Computed values

Q: What does PET-OMAD-S (machine-learned potential) give for cubic Laves phase LuAl2 (Fd-3m)?
A: The lowest Γ-point phonon frequency excluding acoustic modes (imaginary reported as negative) is 102.3 cm^-1.